Task: estimate the optB88-vdW//rev-vdW-DF2 result for the dissociation of Ru(cyclo[C(CH<sub>2</sub>CH<sub>2</sub>)CHCHCHCH])* into Ru* and cyclo[C(CH<sub>2</sub>CH<sub>2</sub>)CHCHCHCH]* on the Al/Ru-terminated RuAl(110) surface (remark: this method puts whole depositions too far uphill).
Answer: energy of reaction with all species adsorbed separately 0.70 eV

Q: What does RPBE//rev-vdW-DF2 give for the reaction NH3* → NH2* + H* on Ir(211) precovered with 9.1 NH per nm² (1.09 nm² cell) (remark: not checked against measurements; the layer rearranges into a higher form than its reference, and a lower one may exist)?
A: The energy of reaction with all species adsorbed separately is 0.65 eV.

Task: estimate the rev-vdW-DF2 result for the reaction MoO2(acac)2* → MoO2(acac)* + acac* on Mo(321) (acac: acetylacetonate) (remark: this method puts whole depositions too far uphill).
Answer: energy of reaction with all species adsorbed separately -1.91 eV